Calculated properties

With SevenNet-l3i5 (machine-learned potential), we obtain for a two-dimensional (2D) nanosheet of VOCl (vanadium(III) oxide chloride) (in-plane ε_xx = ε_yy = +1%) an elastic strain energy of 1.690 meV/atom and an average in-plane stress (tensile positive) of 1.236 N/m. With PBE+D4, we obtain for ordered In0.5Ga0.5Se0.5Te0.5 in #160 (+0.5% isotropic strain within the (0001) plane) an elastic strain energy of 0.333 meV/atom and an average in-plane stress (σ_xx + σ_yy)/2 (tensile > 0) of 0.385 GPa. With GFN1-xTB (tight binding), we obtain for SnGe3 in P3m1 (+3% shear strain between [1-100] and [0001]) an elastic strain energy of 1.642 meV/atom and a stress in shear of 0.663 GPa. With CHGNet 0.3.0 (machine-learned potential), we obtain for Ti4PtNi3Si4 in Pm (-2.4% biaxial strain in the (001) plane) an elastic strain energy of 5.334 meV/atom and an average in-plane stress (σ_xx + σ_yy)/2 (tensile > 0) of -2.700 GPa. With SCAN, we obtain for AlBN2 in #156 (-1.6% isotropic strain within the (0001) plane) an elastic strain energy of 8.384 meV/atom and an average in-plane stress (σ_xx + σ_yy)/2 (tensile > 0) of -10.08 GPa. With SevenNet-l3i5 (machine-learned potential), we obtain for AgCuHgI4 in #16 (+0.8% isotropic strain within the (100) plane) an elastic strain energy of 0.207 meV/atom and an average in-plane stress (σ_xx + σ_yy)/2 (tensile > 0) of 0.110 GPa. Calculations on La4B2N5 in #12 (under uniaxial strain of -1.6% in the [100] direction) with CHGNet 0.3.0 (machine-learned potential) yield an elastic strain energy of 0.873 meV/atom and an axial stress under uniaxial loading (tensile positive) of -1.145 GPa. With PET-OMAD-S (machine-learned potential), we obtain for Pb7Bi4Se13 in #12 (+1% axial strain along [100] at fixed cross-section) an elastic strain energy of 0.516 meV/atom and an axial stress under uniaxial loading (tensile positive) of 0.568 GPa. With PET-OMat-S (machine-learned potential), we obtain for ordered Hf0.5Zr0.5O2 in #115 (-0.75% isotropic strain within the (001) plane) an elastic strain energy of 2.235 meV/atom and an average in-plane stress (σ_xx + σ_yy)/2 (tensile > 0) of -4.220 GPa. Calculations on MnCo in #221 ((111) plane strained biaxially by +3%, remaining dimensions unchanged) with MEAM (force field) yield an elastic strain energy of 24.26 meV/atom and an average in-plane stress (σ_xx + σ_yy)/2 (tensile > 0) of 10.56 GPa. Calculations on β-Si3N4 in P63/m (+0.75% shear strain between [11-20] and [1-100]) with SevenNet-0 (machine-learned potential) yield an elastic strain energy of 0.201 meV/atom and a stress in shear of 0.810 GPa. With MACE-MPA-0 (machine-learned potential), we obtain for TiCrCo4 in F-43m (-1.5% biaxial strain in the (001) plane) an elastic strain energy of 4.518 meV/atom and an average in-plane stress (σ_xx + σ_yy)/2 (tensile > 0) of -4.008 GPa. Calculations on 2H-tungsten diselenide ((0001) plane strained biaxially by +1.6%, remaining dimensions unchanged) with DFT (LDA) yield an elastic strain energy of 7.151 meV/atom and an average in-plane stress (σ_xx + σ_yy)/2 (tensile > 0) of 3.793 GPa. With DFT (LDA), we obtain for Sn2PI in #26 ((100) plane strained biaxially by -2.25%, remaining dimensions unchanged) (remark: doubtful: it includes the strain energy of another functional's geometry) an elastic strain energy of -7.870 meV/atom. Calculations on Pb3Si5 in #25 (+2% isotropic strain within the (001) plane) with DFT-PBE (remark: doubtful) yield an elastic strain energy of 4.161 meV/atom. Calculations on GaScO3 in R-3 (+0.75% uniaxial strain along [11-20]) with PET-OMat-S (machine-learned potential) yield an elastic strain energy of 0.389 meV/atom and an axial stress under uniaxial loading (tensile positive) of 1.538 GPa. With MACE-MPA-0 (machine-learned potential), we obtain for Pb2SiSe4 in #14 (under uniaxial strain of +2% in the [001] direction) an elastic strain energy of 0.594 meV/atom and an axial stress under uniaxial loading (tensile positive) of 0.296 GPa. Calculations on ordered Zr0.5Ti0.5O2 in #65 (under uniaxial strain of -1.5% in the [001] direction) with DFT (LDA) yield an elastic strain energy of 2.976 meV/atom and an axial stress under uniaxial loading (tensile positive) of -5.706 GPa. With DFT-PBEsol, we obtain for ordered Mg0.5Zn0.5O in #123 (-1.5% isotropic strain within the (001) plane) an elastic strain energy of 4.416 meV/atom and an average in-plane stress (σ_xx + σ_yy)/2 (tensile > 0) of -4.875 GPa. Calculations on KMoS2 in #2 (under uniaxial strain of +2% in the [100] direction) with DFT-PBE yield an elastic strain energy of 3.001 meV/atom and an axial stress under uniaxial loading (tensile positive) of 2.377 GPa. Calculations on CaCdZnS3 in #156 (-2% isotropic strain within the (0001) plane) with vdW-DF-C09 yield an elastic strain energy of 5.103 meV/atom and an average in-plane stress (σ_xx + σ_yy)/2 (tensile > 0) of -1.718 GPa. Calculations on CdZn2Te3 in #156 (under uniaxial strain of -2% in the [1-100] direction) with bond-order (force field) yield an elastic strain energy of 1.606 meV/atom and an axial stress under uniaxial loading (tensile positive) of -0.774 GPa. Calculations on Fe2Mn in #139 (under uniaxial strain of -1.5% in the [110] direction) with LAK (remark: doubtful) yield an elastic strain energy of -0.460 meV/atom and an axial stress under uniaxial loading (tensile positive) of 0.866 GPa. With DFT-PBEsol, we obtain for a two-dimensional (2D) nanosheet of GaTe (gallium(II) telluride) (in-plane ε_xx = ε_yy = -1.2%) an elastic strain energy of 2.717 meV/atom and an average in-plane stress (tensile positive) of -0.958 N/m. With PET-OMat-S (machine-learned potential), we obtain for PbHfO3 in R3m (-1% biaxial strain in the (0001) plane) an elastic strain energy of 2.542 meV/atom and an average in-plane stress (σ_xx + σ_yy)/2 (tensile > 0) of -2.801 GPa. With DFT-r2SCAN, we obtain for Ta3W3N4 in #99 (under uniaxial strain of +2.25% in the [001] direction) (remark: doubtful) an elastic strain energy of 7.216 meV/atom. With MACE-MPA-0 (machine-learned potential), we obtain for ScCu3In2O6 in C2/m (-1.5% uniaxial strain along [100]) an elastic strain energy of 1.632 meV/atom and an axial stress under uniaxial loading (tensile positive) of -2.438 GPa. With PET-MAD-S 1.6 (machine-learned potential), we obtain for Be2Mn in #194 ((0001) plane strained biaxially by +1.6%, remaining dimensions unchanged) an elastic strain energy of 5.475 meV/atom and an average in-plane stress (σ_xx + σ_yy)/2 (tensile > 0) of 6.488 GPa. With PET-OMAD-S (machine-learned potential), we obtain for TaVO5 in #11 (-1% isotropic strain within the (100) plane) an elastic strain energy of 3.168 meV/atom and an average in-plane stress (σ_xx + σ_yy)/2 (tensile > 0) of -4.046 GPa. Calculations on Ba2BiTaO6 in #12 (-1% isotropic strain within the (100) plane) with DFT-PBEsol yield an elastic strain energy of 3.080 meV/atom and an average in-plane stress (σ_xx + σ_yy)/2 (tensile > 0) of -2.981 GPa. Calculations on WMo2Si6 in #21 (under uniaxial strain of -0.8% in the [001] direction) with DFT-PBE yield an elastic strain energy of 0.992 meV/atom and an axial stress under uniaxial loading (tensile positive) of -2.920 GPa. Calculations on YGa2AlN4 in #6 ((001) plane strained biaxially by -2.4%, remaining dimensions unchanged) with DFT (LDA) yield an elastic strain energy of 17.94 meV/atom and an average in-plane stress (σ_xx + σ_yy)/2 (tensile > 0) of -10.02 GPa.